When substitutional Mo on the Hf site in monoclinic hafnia (charge +1, spin 1/2, about C1 symmetry, nucleus: Hf with 7 O at 2.04 to 2.28 Å, 3.4 Å from the atom with the most spin) is calculated with HSE (remark: hardly checked against measurements for such a metal; the isotropic part lacks core polarization), the principal ¹⁷⁷Hf hyperfine value (smallest in size) is 5.54 MHz, the principal ¹⁷⁷Hf hyperfine value (middle in size) is 6.00 MHz and the principal ¹⁷⁷Hf hyperfine value (largest in size) is 7.63 MHz.